DFT results

| Crystal | Space group | Theory | Result |
|---|---|---|---|
| Na3Ca2USe6 | C2/m | r²SCAN+rVV10 | formation enthalpy -1.75 eV atom⁻¹ |
| SrPt3Bi3 | P63/m | r²SCAN+rVV10 | interband imaginary permittivity ε″ at 3 eV 12; interband imaginary permittivity ε″ at 5 eV 8.1 |
| MnNi3Ga2 | P4/mmm, No. 123 | r2SCAN meta-GGA | electronic DOS at the Fermi energy 0.47 per eV per atom |
| Rb2(O2)(OH) | Fmmm, No. 69 | r2SCAN meta-GGA | computed lowest direct bandgap 0.92 eV |